Simulation summary

formula & space group & system & method & remark & result \\
\hline
TiMoAl4 & Amm2 & neutral Ti vacancy, under -1% of biaxial strain in the (010) plane (on the ordered crystal's own axes), 36-atom cell, from the pure elements & DFT (LDA) & doubtful: it includes the strain energy of another functional's geometry & formation energy 2.03 eV \\
Be4Zn6SeS3Te6 & Pm & - & DFT-PBEsol & - & calculated electronic band gap 0.45 eV \\
BiInSe$_3$ & - & ultrathin sheet, in-plane strain ε$_{xx}$ = ε$_{yy}$ = -0.8% & HSE06+D3(BJ)-ATM & doubtful & electron affinity χ 4.88 eV \\
Hf$_3$TiO$_8$ & C222, no. 21 & - & DFT-PBEsol & - & mean Hf–neighbor distance (6 nearest neighbors) 2.064 angstrom \\